DFT results

| Crystal | System | Method | Remark | Result |
|---|---|---|---|---|
| 6-cation-layer free-standing (110) slab of NaCl-type AlN (Fm-3m) | clean surface | r2SCAN+rVV10 | not checked against measurements | mean nearest-neighbor cation–anion distance in cation layer 1 from the surface (two-face average) 1.955 angstrom; mean nearest-neighbor cation–anion distance in cation layer 2 from the surface (two-face average) 1.993 angstrom; mean nearest-neighbor cation–anion distance in cation layer 3 from the surface (two-face average) 2.012 angstrom |
| Hf$_{2}$Si$_{2}$O$_{5}$N$_{2}$ glass | reaction Hf-N + HF → Hf-F + H-N of one molecule with one Hf-N bond, at one 2.12 Å bond picked for a low product, with the attacked Hf bonded to 3 N and 3 O, and the leaving N to 2 Si and 1 Hf at angles of 121° and 123° to the bond | PBE0-D3(BJ) on r2SCAN+rVV10 geometries | the same calculation in r2SCAN+rVV10 missed its lab check on reaction energies; a learned potential made the glass; other bonds change too; the search is unsure in glasses with a metal; the molecule splits at another bond first; the attacked bond doesn't fully break | energy of reaction from the separated gas molecule and glass, negative when energetically favored -1.95 eV |
| missing O atom near the interface of amorphous Al$_{2}$O$_{3}$ with amorphous InGaZnO$_{4}$ | 1.6 Å from interface 2 in a-InGaZnO$_{4}$, coordinated by 2 In and 2 Zn | DFT-HSE06 | one site in one model; a metastable level; the glass itself may hold the carrier; includes a wider rearrangement of the stack; this method missed its lab check; includes rebonding | optical (vertical) transition level ε$_{opt}$(+1→0) with respect to the valence band maximum of amorphous InGaZnO$_{4}$ 3.28 eV; E$_{rel}$ (q: +1 → 0, after the vertical transition) 1.05 eV; optical (vertical) transition level ε$_{opt}$(0→+1) with respect to the valence band maximum of amorphous InGaZnO$_{4}$ 0.55 eV; E$_{rel}$ (q: 0 → +1, after the vertical transition) 1.68 eV; ΔQ between the relaxed geometries of charge states +1 and 0 20.3 amu^½ Å |
| gas-phase reaction GaMe2(iPr) → GaHMe2 + propene | - | transition-state theory on PBE0-D3(BJ) | not checked against measurements | log10(k∞/s⁻¹) at 200 °C -3.5; log10(k∞/s⁻¹) at 300 °C -0.7; log10(k∞/s⁻¹) at 400 °C 1.3 |